DFT results

Within r2SCAN+SOC, LiZnAuSn in F4̄3m (at 6 GPa) is found to have a density of states within about 0.2 eV of the Fermi level of 0.198 states/eV per atom and a mean Fermi velocity of 10.58 10⁵ m/s.
LaYCu₂Sb₄ in P4mm (+1.2% uniaxial strain along [100]) was studied in r²SCAN, where its density of states within about 0.2 eV of the Fermi level equals 0.306 states/eV per atom, its energy relative to the unstrained cell equals 1.073 meV/atom and its uniaxial stress, positive in tension equals 1.135 GPa.
WHfSi₂ in Pmc2₁ was studied in GGA-PBEsol, where its density of states within about 0.2 eV of the Fermi level equals 0.603 states/eV per atom.
Sr₂TiCoO₆ in P4/mmm (+4.5% uniaxial strain along [001]) was studied in GGA-PBEsol, where its density of states within about 0.2 eV of the Fermi level equals 0.517 states/eV per atom, its spin polarisation near the Fermi level equals -89.55 % and its uniaxial stress, positive in tension equals 8.297 GPa.
Cu₃FeSi₄ in R3 was studied in DFT-LDA, where its density of states within about 0.2 eV of the Fermi level equals 0.452 states/eV per atom.
AlSb in P4/mmm was studied in r²SCAN, where its density of states within about 0.2 eV of the Fermi level equals 0.519 states/eV per atom and its mean Fermi velocity equals 13.22 10⁵ m/s.
Ni₂In₂Bi in P3m1 was studied in revPBE, where its density of states within about 0.2 eV of the Fermi level equals 0.550 states/eV per atom.
Within DFT-LDA, BaTaO3 in Pm-3m (remark: doubtful) is found to have a density of states within about 0.2 eV of the Fermi level of 0.220 states/eV per atom.